First-principles data

With WC, we obtain for the (100) surface of Ni2HfGe2 (P4/nmm) (5.6 Å film) (remark: doubtful: it includes the strain energy of another functional's geometry) a surface energy of 1.89 J/m2. With r²SCAN+rVV10, we obtain for the (110) surface of Sc5Co4Pd (P4/mmm) (6.5 Å film) a surface energy of 2.04 J/m2. Calculations on a (100) slab of SrNiGa₃ (I4mm) (slab thickness = 6.4 Å) with HSE12s (remark: doubtful: it includes the strain energy of another functional's geometry) yield a surface energy of 0.97 J/m2. Calculations on a (100) slab of MgPb₄Se₅ (C2/m) (slab thickness = 18.3 Å) with DFT-LDA (remark: doubtful: it includes the strain energy of another functional's geometry) yield a surface energy of 0.52 J/m2. Calculations on a (0001) slab of Rh (R-3m) (slab thickness = 6.5 Å) with PET-MAD-S 1.6 (machine-learned potential) yield a surface energy of 2.23 J/m2. With r²SCAN+D3(BJ)-ATM, we obtain for a (110) slab of Ti₂TaNb₈ (C2/m) (slab thickness = 8.6 Å) a surface energy of 2.69 J/m2. Calculations on a (001) slab of SrPt₄Ga₂ (P4₂/mnm) (slab thickness = 4.0 Å) with GGA-PBEsol yield a surface energy of 1.45 J/m2. Calculations on a (010) slab of Sc₆Cu₅Zn (Cmmm) (slab thickness = 6.8 Å) with r²SCAN+D3(BJ) (remark: doubtful: it includes the strain energy of another functional's geometry) yield a surface energy of 1.72 J/m2. With TM, we obtain for a (11-20) slab of MgO (P6₃mc) (slab thickness = 8.1 Å) (remark: doubtful: it includes the strain energy of another functional's geometry) a surface energy of 1.58 J/m2. Experimentally, MgO (Fm-3m) has a mean surface energy of 1.04 J/m² (total surface energy, extrapolated to 0 K, heat of solution). Calculations on a (100) slab of LaCuNiGe₂ (I-4m2) (slab thickness = 4.2 Å) with PET-OMat-S (machine-learned potential) yield a surface energy of 1.15 J/m2. With PET-OMat-S (machine-learned potential), we obtain for the (101) surface of LaPd4Sn2 (I4/mcm) (14.6 Å film) a surface energy of 1.00 J/m2. Calculations on the (110) surface of Sc4ZrRh5 (P4/mmm) (9.1 Å film) with GGA-PBEsol yield a surface energy of 1.79 J/m2. With r²SCAN+SOC, we obtain for a (100) slab of Ag₂AsSe₃ (Imm2) (slab thickness = 9.1 Å) (remark: doubtful: it includes the strain energy of another functional's geometry) a surface energy of 0.17 J/m2. With SevenNet-l3i5 (machine-learned potential), we obtain for a (11-20) slab of Li₂UN₂ (P-3m1) (slab thickness = 3.4 Å) a surface energy of 0.71 J/m2. Calculations on a (100) slab of Nb₅Pd₂ (I4/mmm) (slab thickness = 8.2 Å) with HSE (remark: doubtful: it includes the strain energy of another functional's geometry) yield a surface energy of 2.45 J/m2. With r²SCAN+SOC, we obtain for the (100) surface of BaCu2Sb2 (P4/nmm) (6.9 Å film) (remark: doubtful: it includes the strain energy of another functional's geometry) a surface energy of 0.61 J/m2.